Task: estimate the r2SCAN meta-GGA result for orthorhombic CoSiTi [Pnma] (NM calculation).
Answer: heat of formation -0.76 eV/atom

Q: What does r2SCAN meta-GGA give for ZnTiN2 [I41/amd]?
A: The heat of formation is -0.93 eV/atom.

Task: estimate the DFT (PBE) result for cubic B3LiMg4N6 [Im-3m].
Answer: heat of formation -0.74 eV/atom

Task: estimate the r2SCAN meta-GGA result for monoclinic Cu2Na2O7Si2 [C2].
Answer: heat of formation -2.04 eV/atom

Q: What does optB86b-vdW give for Cu2MoSe4 [I-42m]?
A: The heat of formation is -0.30 eV/atom.

Task: estimate the r2SCAN+rVV10 result for tetragonal Ag2Cs4F13 [P4/mmm].
Answer: heat of formation -1.94 eV/atom

Task: estimate the HSE06+D3 result for orthorhombic OPb [Pmn21].
Answer: heat of formation -1.01 eV/atom
Measurements on OPb (phase not stated) find a formation enthalpy of -217.86 kJ/mol (298 K).

Task: estimate the r2SCAN meta-GGA result for hexagonal BaBi2Rh3 [P6/mmm].
Answer: heat of formation -0.30 eV/atom

Q: What does r2SCAN meta-GGA give for orthorhombic CaLa2S4 [Cmc21]?
A: The heat of formation is -2.46 eV/atom.

Task: estimate the r2SCAN+U result for monoclinic AsCo3O8 [C2/m].
Answer: heat of formation -1.04 eV/atom

Task: estimate the r2SCAN+rVV10 result for KTiO2F [P4/mmm].
Answer: heat of formation -3.14 eV/atom

Task: estimate the r2SCAN meta-GGA result for orthorhombic FeGeSiY [Cmcm].
Answer: heat of formation -0.58 eV/atom

Q: What does r2SCAN+U give for NaTeO2Cl [Cmcm]?
A: The heat of formation is -1.52 eV/atom.

Q: What does r2SCAN+rVV10 give for trigonal LaNaS2 [P-3m1]?
A: The heat of formation is -2.04 eV/atom.

Q: What does r2SCAN+rVV10 give for rhombohedral Ni3O4Rb2 [R-3m]?
A: The heat of formation is -1.28 eV/atom.

Task: estimate the r2SCAN meta-GGA result for trigonal LuO8Se2Tl [P-3m1].
Answer: heat of formation -1.47 eV/atom

Task: estimate the r2SCAN+rVV10 result for orthorhombic CuS2 [Pnnm].
Answer: heat of formation -0.21 eV/atom

Task: estimate the DFT (PBEsol) result for monoclinic CoCs3S3 [C2/m].
Answer: heat of formation -0.86 eV/atom

Task: estimate the r2SCAN meta-GGA result for hexagonal B2Ca5Pb2Rh9 [P-6m2].
Answer: heat of formation -0.57 eV/atom

Q: What does r2SCAN+U give for monoclinic CoF6KNi [P2/m]?
A: The heat of formation is -2.42 eV/atom.

Q: What does r2SCAN+U+rVV10 give for tetragonal FeIO3Sr2 [I4mm]?
A: The heat of formation is -2.39 eV/atom.

Task: estimate the r2SCAN meta-GGA result for rhombohedral AsISr2 [R-3m].
Answer: heat of formation -1.70 eV/atom

Task: estimate the HSE06+D3 result for rhombohedral Ba2BiLaO6 [R-3].
Answer: heat of formation -2.53 eV/atom

Q: What does r2SCAN+U give for monoclinic Fe2MnO6Tc [Pc]?
A: The heat of formation is -1.78 eV/atom.

Q: What does r2SCAN meta-GGA give for rhombohedral C2Nb2V [R3m]?
A: The heat of formation is -0.58 eV/atom.

Task: estimate the r2SCAN+D4 result for monoclinic C2HPN2 [Cm].
Answer: heat of formation 0.45 eV/atom

Task: estimate the r2SCAN meta-GGA result for tetragonal Ge2MgMn2Ni2 [P-4m2].
Answer: heat of formation -0.22 eV/atom

Task: estimate the r2SCAN meta-GGA result for orthorhombic HfIr3Zr5 [Fmmm].
Answer: heat of formation -0.73 eV/atom

Q: What does r2SCAN meta-GGA give for SiOBr2 [I-4]?
A: The heat of formation is -1.67 eV/atom.

Task: estimate the r2SCAN meta-GGA result for tetragonal NOSc2 [I41/amd].
Answer: heat of formation -2.76 eV/atom

Q: What does r2SCAN meta-GGA give for orthorhombic ClF5IrK2 [Cmcm]?
A: The heat of formation is -2.24 eV/atom.

Q: What does HSE06+D3 give for triclinic Hg3SSe3Tl2 [P-1]?
A: The heat of formation is -0.32 eV/atom.